Si2SnGe (P31m), -3% biaxial strain in the (0001) plane by GFN1-xTB (tight binding) → elastic strain energy 20.34 meV atom⁻¹, mean biaxial stress (tension positive) -4.450 GPa
Co2Ag (P4/mmm) by DFT (PBEsol) → cell volume per atom 16.0 Å³/atom